Simulation summary

initially bare wurtzite ZnO(10-10) with 4.5 O per 100 Å² replaced by S, 1.34 nm² cell / r²SCAN+rVV10 / average Bader charge, before surface modification, on surface Zn atoms that receive 1 added S 1.26 e / average Bader charge on surface Zn atoms with 1 added S, after surface modification 1.14 e / mean d(Zn–O) of intact back bonds, pre-modification, surface Zn receiving 1 added S 1.943 Å / mean Zn–O back-bond length after modification, intact back bonds of surface Zn bonded to 1 added S 1.941 Å
HF/MgO(100) (5.7 molecules nm⁻² adsorbed on the clean surface), 1.41 nm² cell / r²SCAN+rVV10 (remark: a rebuilt layer, which a real surface needn't reach) / average Bader charge, before surface modification, on surface O atoms that receive 1 added H -1.74 e / average Bader charge on surface O atoms with 1 added H, after surface modification -1.48 e / mean d(O–Mg) of intact back bonds, pre-modification, surface O receiving 1 added H 2.106 Å / mean O–Mg back-bond length after modification, intact back bonds of surface O bonded to 1 added H 2.049 Å
hydroxylated bixbyite In2O3 (111) slab, 3.4 bridging OH per nm², 1.1 OH per nm² replaced by Cl, 1.78 nm² cell / r²SCAN+rVV10 / average Bader charge, before surface modification, on surface In atoms that receive 1 added Cl 1.97 e / average Bader charge on surface In atoms with 1 added Cl, after surface modification 1.93 e / mean d(In–O) of intact back bonds, pre-modification, surface In receiving 1 added Cl 2.204 Å / mean In–O back-bond length after modification, intact back bonds of surface In bonded to 1 added Cl 2.188 Å
monoclinic HfO2(001) surface, aminated to give 3.8 bridging NH2 and 3.8 bridging OH per nm², onto which 1.9 HF per nm² have been adsorbed, 1.05 nm² cell / r²SCAN+rVV10 (remark: a rebuilt layer, which a real surface needn't reach; the starting surface has a lower form) / average Bader charge, before surface modification, on surface N atoms that receive 1 added H -1.33 e / average Bader charge on surface N atoms with 1 added H, after surface modification -1.14 e / mean d(N–Hf) of intact back bonds, pre-modification, surface N receiving 1 added H 2.200 Å / mean N–Hf back-bond length after modification, intact back bonds of surface N bonded to 1 added H 2.375 Å
rutile TiO2 with 3.5 substitutions per nm² (2 Cl for one O) on its originally clean (110) facet, 1.15 nm² cell / r²SCAN+rVV10 (remark: sensitive to the slab's thickness) / average Bader charge, before surface modification, on surface Ti atoms that receive 1 added Cl 2.33 e / average Bader charge on surface Ti atoms with 1 added Cl, after surface modification 2.30 e / mean d(Ti–O) of intact back bonds, pre-modification, surface Ti receiving 1 added Cl 1.961 Å / mean Ti–O back-bond length after modification, intact back bonds of surface Ti bonded to 1 added Cl 1.978 Å
bare InP(110) following chlorine adsorption, 5.4 × 10¹⁴ cm⁻² Cl added, 1.47 nm² cell / r²SCAN+rVV10 (remark: a rebuilt layer, which a real surface needn't reach) / average Bader charge, before surface modification, on surface In atoms that receive 1 added Cl 0.90 e / average Bader charge on surface In atoms with 1 added Cl, after surface modification 1.13 e / mean d(In–P) of intact back bonds, pre-modification, surface In receiving 1 added Cl 2.533 Å / mean In–P back-bond length after modification, intact back bonds of surface In bonded to 1 added Cl 2.560 Å
aluminum (111) surface, bare before adsorption, with 10.9 × 10¹⁴ I atoms/cm² adsorbed, 0.83 nm² cell / r²SCAN+rVV10 (remark: a rebuilt layer, which a real surface needn't reach) / ⟨q_Bader⟩ before modification, lifted surface Al bonded to 1 added I 0.01 e / mean Bader charge after the modification, lifted surface Al bonded to 1 I of the added atoms 0.78 e / Al–Al distance prior to modification, averaged over the intact back bonds of a lifted surface Al that ends up bound to 1 added I 2.820 Å / Al–Al distance following modification, averaged over the intact back bonds of a lifted surface Al carrying 1 added I 2.654 Å
HBr/AlN(10-10) (2.2 molecules nm⁻² adsorbed on the clean surface), 0.93 nm² cell / r²SCAN+rVV10 / average Bader charge, before surface modification, on surface N atoms that receive 1 added H -2.42 e / average Bader charge on surface N atoms with 1 added H, after surface modification -2.09 e / mean d(N–Al) of intact back bonds, pre-modification, surface N receiving 1 added H 1.804 Å / mean N–Al back-bond length after modification, intact back bonds of surface N bonded to 1 added H 1.879 Å
reconstructed fluorinated monoclinic ZrO2(-111) surface bearing F, after adsorption of 6.0 HF/nm², 1.33 nm² cell / r²SCAN+rVV10 (remark: a rebuilt layer, which a real surface needn't reach) / ⟨q_Bader⟩ before modification, lifted surface O bonded to 3 added H -1.28 e / mean Bader charge after the modification, lifted surface O bonded to 3 H of the added atoms -1.25 e
initially bare Cu(100), after adsorbing 1.0 I per nm², 1.01 nm² cell / r²SCAN+rVV10 / average Bader charge, before surface modification, on surface Cu atoms that receive 1 added I -0.02 e / average Bader charge on surface Cu atoms with 1 added I, after surface modification 0.07 e / starting mean length of the surviving Cu–Cu back bonds at surface Cu to which 1 added I will be bonded 2.499 Å / average length of the unbroken Cu–Cu back bonds after surface modification, for surface Cu atoms with 1 added I attached 2.526 Å
initially bare rutile SnO2(110) surface at HCl coverage of 2.3 nm⁻², 1.29 nm² cell / r²SCAN+rVV10 (remark: sensitive to the slab's thickness) / average Bader charge, before surface modification, on surface O atoms that receive 1 added H -1.22 e / average Bader charge on surface O atoms with 1 added H, after surface modification -1.26 e / mean d(O–Sn) of intact back bonds, pre-modification, surface O receiving 1 added H 1.978 Å / mean O–Sn back-bond length after modification, intact back bonds of surface O bonded to 1 added H 2.101 Å
tungsten (110) surface, bare before adsorption, with 1.2 × 10¹⁴ O atoms/cm² adsorbed, 0.85 nm² cell / r²SCAN+rVV10 / average Bader charge, before surface modification, on surface W atoms that receive 1 added O -0.07 e / average Bader charge on surface W atoms with 1 added O, after surface modification 0.30 e / starting mean length of the surviving W–W back bonds at surface W to which 1 added O will be bonded 2.717 Å / average length of the unbroken W–W back bonds after surface modification, for surface W atoms with 1 added O attached 2.744 Å
H-covered Si(100) at 6.8 H atoms/nm², starting from the clean p(2×2) buckled-dimer surface, 1.18 nm² cell / r²SCAN+rVV10 / average Bader charge, before surface modification, on surface Si atoms that receive 1 added H -0.01 e / average Bader charge on surface Si atoms with 1 added H, after surface modification 0.68 e / starting mean length of the surviving Si–Si back bonds at surface Si to which 1 added H will be bonded 2.352 Å / average length of the unbroken Si–Si back bonds after surface modification, for surface Si atoms with 1 added H attached 2.373 Å
initially bare diamond(100), with symmetric dimers (2×1), after adsorbing 7.9 H per nm², 1.01 nm² cell / r²SCAN+rVV10 (remark: r2SCAN+rVV10's magnetism here may be an artefact) / average Bader charge, before surface modification, on surface C atoms that receive 1 added H -0.04 e / average Bader charge on surface C atoms with 1 added H, after surface modification 0.03 e / starting mean length of the surviving C–C back bonds at surface C to which 1 added H will be bonded 1.469 Å / average length of the unbroken C–C back bonds after surface modification, for surface C atoms with 1 added H attached 1.560 Å
structurally rearranged OH-functionalized amorphous InGaZnO4 surface following OH-to-F ligand exchange at 6.9 nm⁻², 1.16 nm² cell / r²SCAN+rVV10 (remark: one patch of a glass that a learned potential made) / average Bader charge, before surface modification, on surface Ga atoms that receive 1 added F 1.95 e / average Bader charge on surface Ga atoms with 1 added F, after surface modification 1.99 e / mean d(Ga–O) of intact back bonds, pre-modification, surface Ga receiving 1 added F 1.865 Å / mean Ga–O back-bond length after modification, intact back bonds of surface Ga bonded to 1 added F 1.855 Å
α-cristobalite SiO2(101) with 4.9 single silanols per nm², after adsorbing 1.2 HF per nm², 1.63 nm² cell / r²SCAN+rVV10 / ⟨q_Bader⟩ before modification, lifted surface O bonded to 1 added H -1.46 e / mean Bader charge after the modification, lifted surface O bonded to 1 H of the added atoms -1.19 e
rearranged form of bare C54-TiSi2(001), after adsorbing 11.5 Cl per nm², 1.57 nm² cell / r²SCAN+rVV10 (remark: a rebuilt layer, which a real surface needn't reach) / average Bader charge, before surface modification, on surface Si atoms that receive 1 added Cl -0.55 e / average Bader charge on surface Si atoms with 1 added Cl, after surface modification 0.25 e / mean length of the intact back bonds to Si, Ti before the modification (surface Si bonded to 1 Cl of the added atoms) 2.560 Å / mean length of the intact back bonds to Si, Ti after the modification (surface Si bonded to 1 Cl of the added atoms) 2.652 Å
rearranged configuration of a-Si3N4 with surface NH2 and NH after HCl adsorption at 1.7 molecules/nm², 1.16 nm² cell / r²SCAN+rVV10 (remark: a rebuilt layer, which a real surface needn't reach; one patch of a glass that a learned potential made) / average Bader charge, before surface modification, on surface N atoms that receive 1 added H -2.39 e / average Bader charge on surface N atoms with 1 added H, after surface modification -2.04 e / mean d(N–Si) of intact back bonds, pre-modification, surface N receiving 1 added H 1.732 Å / mean N–Si back-bond length after modification, intact back bonds of surface N bonded to 1 added H 1.711 Å
initially bare Si0.5Ge0.5(100), with buckled dimers (p(2×2)), after adsorbing 6.5 Br per nm², 1.23 nm² cell / r²SCAN+rVV10 (remark: one random arrangement of the alloy) / average Bader charge, before surface modification, on surface Si atoms that receive 1 added Br 0.03 e / average Bader charge on surface Si atoms with 1 added Br, after surface modification 0.84 e / average intact back-bond distance to Ge and Si prior to modification, for surface Si subsequently coordinated by 1 added Br 2.382 Å / average length of intact back bonds to Ge and Si after modification, for surface Si bonded to 1 added Br 2.399 Å
bare NiAl(110) following hydrogen adsorption, 4.3 × 10¹⁴ cm⁻² H added, 0.92 nm² cell / r²SCAN+rVV10 / average Bader charge, before surface modification, on surface Ni atoms that receive 1 added H -1.81 e / average Bader charge on surface Ni atoms with 1 added H, after surface modification -1.57 e / mean d(Ni–Al) of intact back bonds, pre-modification, surface Ni receiving 1 added H 2.448 Å / mean Ni–Al back-bond length after modification, intact back bonds of surface Ni bonded to 1 added H 2.462 Å
HBr-covered Ge(100), 6.3 molecules/nm² adsorbed on the clean p(2×2) buckled-dimer reconstruction, 1.28 nm² cell / r²SCAN+rVV10 (remark: a rebuilt layer, which a real surface needn't reach) / mean Bader charge before the modification (lifted surface Ge bonded to 1 Br and 2 H of the added atoms) 0.03 e / mean Bader charge after the modification (lifted surface Ge bonded to 1 Br and 2 H of the added atoms) 1.10 e
(010) surface of β-Ga2O3, hydroxylated with 5.8 terminal and 5.8 bridging OH groups per nm², following replacement of 2.9 of these groups per nm² with bromine atoms, 1.37 nm² cell / r²SCAN+rVV10 / average Bader charge, before surface modification, on surface Ga atoms that receive 1 added Br 2.00 e / average Bader charge on surface Ga atoms with 1 added Br, after surface modification 1.88 e / mean d(Ga–O) of intact back bonds, pre-modification, surface Ga receiving 1 added Br 1.939 Å / mean Ga–O back-bond length after modification, intact back bonds of surface Ga bonded to 1 added Br 1.934 Å
iridium (111) surface, bare before adsorption, with 7.9 × 10¹⁴ N atoms/cm² adsorbed, 0.76 nm² cell / r²SCAN+rVV10 / average Bader charge, before surface modification, on surface Ir atoms that receive 1 added N -0.07 e / average Bader charge on surface Ir atoms with 1 added N, after surface modification 0.24 e / starting mean length of the surviving Ir–Ir back bonds at surface Ir to which 1 added N will be bonded 2.699 Å / average length of the unbroken Ir–Ir back bonds after surface modification, for surface Ir atoms with 1 added N attached 2.720 Å
ruthenium (10-10) surface, bare before adsorption, with 17.4 × 10¹⁴ O atoms/cm² adsorbed, 0.92 nm² cell / r²SCAN+rVV10 (remark: a rebuilt layer, which a real surface needn't reach; r2SCAN+rVV10's magnetism here may be an artefact) / ⟨q_Bader⟩ before modification, lifted surface Ru bonded to 4 added O -0.04 e / mean Bader charge after the modification, lifted surface Ru bonded to 4 O of the added atoms 1.33 e / Ru–Ru distance prior to modification, averaged over the intact back bonds of a lifted surface Ru that ends up bound to 4 added O 2.608 Å / Ru–Ru distance following modification, averaged over the intact back bonds of a lifted surface Ru carrying 4 added O 2.637 Å
bare RuAl(110) following fluorine adsorption, 8.0 × 10¹⁴ cm⁻² F added, 1.00 nm² cell / r²SCAN+rVV10 (remark: a rebuilt layer, which a real surface needn't reach; r2SCAN+rVV10's magnetism here may be an artefact) / average Bader charge, before surface modification, on surface Al atoms that receive 1 added F 1.72 e / average Bader charge on surface Al atoms with 1 added F, after surface modification 1.92 e / mean d(Al–Ru) of intact back bonds, pre-modification, surface Al receiving 1 added F 2.571 Å / mean Al–Ru back-bond length after modification, intact back bonds of surface Al bonded to 1 added F 2.551 Å
TiN(111), with a full layer of O in the places of the next N, after adsorbing 19.4 F per nm², 0.93 nm² cell / r²SCAN+rVV10 (remark: a rebuilt layer, which a real surface needn't reach) / ⟨q_Bader⟩ before modification, lifted surface Ti bonded to 3 added F 2.09 e / mean Bader charge after the modification, lifted surface Ti bonded to 3 F of the added atoms 2.41 e / Ti–O bond length before modification, averaged over the intact back bonds of raised surface Ti bonded to 3 added F 1.957 Å / mean interatomic distance r(Ti–O) in the modified structure for intact back bonds of outward-displaced surface Ti coordinated by 3 added F 1.939 Å
silver (111) surface, bare before adsorption, with 20.8 × 10¹⁴ Cl atoms/cm² adsorbed, 0.86 nm² cell / r²SCAN+rVV10 (remark: a rebuilt layer, which a real surface needn't reach) / average Bader charge, before surface modification, on surface Ag atoms that receive 3 added Cl 0.02 e / average Bader charge on surface Ag atoms with 3 added Cl, after surface modification 0.30 e / starting mean length of the surviving Ag–Ag back bonds at surface Ag to which 3 added Cl will be bonded 2.880 Å / average length of the unbroken Ag–Ag back bonds after surface modification, for surface Ag atoms with 3 added Cl attached 2.873 Å
Mo(110), with half a layer of O in threefold hollows (2×1), after adsorbing 21.5 F per nm², 1.12 nm² cell / r²SCAN+rVV10 (remark: a rebuilt layer, which a real surface needn't reach) / ⟨q_Bader⟩ before modification, lifted surface Mo bonded to 6 added F 0.62 e / mean Bader charge after the modification, lifted surface Mo bonded to 6 F of the added atoms 2.20 e / Mo–Mo distance prior to modification, averaged over the intact back bonds of a lifted surface Mo that ends up bound to 6 added F 2.723 Å / Mo–Mo distance following modification, averaged over the intact back bonds of a lifted surface Mo carrying 6 added F 2.723 Å
nickel (110) surface, bare before adsorption, with 23.6 × 10¹⁴ H atoms/cm² adsorbed, 0.68 nm² cell / r²SCAN+rVV10 (remark: its electronic state is in doubt) / average Bader charge, before surface modification, on surface Ni atoms that receive 2 added H -0.03 e / average Bader charge on surface Ni atoms with 2 added H, after surface modification 0.11 e / starting mean length of the surviving Ni–Ni back bonds at surface Ni to which 2 added H will be bonded 2.443 Å / average length of the unbroken Ni–Ni back bonds after surface modification, for surface Ni atoms with 2 added H attached 2.464 Å
MoS2 monolayer after replacement of 2.9 S/nm² with 2 O per S, 1.40 nm² cell / r²SCAN+rVV10 (remark: a rebuilt layer, which a real surface needn't reach; this coverage is unstable against its neighbours, or a lower structure was missed) / ⟨q_Bader⟩ before modification, lifted surface Mo bonded to 4 added O 1.33 e / mean Bader charge after the modification, lifted surface Mo bonded to 4 O of the added atoms 2.38 e
initially clean NiSi(010) (Pnma setting, b the shortest axis) after adsorption of 7.1 Cl/nm², 1.13 nm² cell / r²SCAN+rVV10 (remark: a rebuilt layer, which a real surface needn't reach; the starting surface has a lower form) / average Bader charge, before surface modification, on surface Si atoms that receive 1 added Cl 0.29 e / average Bader charge on surface Si atoms with 1 added Cl, after surface modification 1.05 e / average intact back-bond distance to Ni and Si prior to modification, for surface Si subsequently coordinated by 1 added Cl 2.378 Å / average length of intact back bonds to Ni and Si after modification, for surface Si bonded to 1 added Cl 2.341 Å
gold (100) surface, bare before adsorption, with 8.9 × 10¹⁴ Br atoms/cm² adsorbed, 1.34 nm² cell / r²SCAN+rVV10 (remark: a rebuilt layer, which a real surface needn't reach) / ⟨q_Bader⟩ before modification, lifted surface Au bonded to 2 added Br -0.05 e / mean Bader charge after the modification, lifted surface Au bonded to 2 Br of the added atoms 0.30 e / Au–Au distance prior to modification, averaged over the intact back bonds of a lifted surface Au that ends up bound to 2 added Br 2.901 Å / Au–Au distance following modification, averaged over the intact back bonds of a lifted surface Au carrying 2 added Br 2.703 Å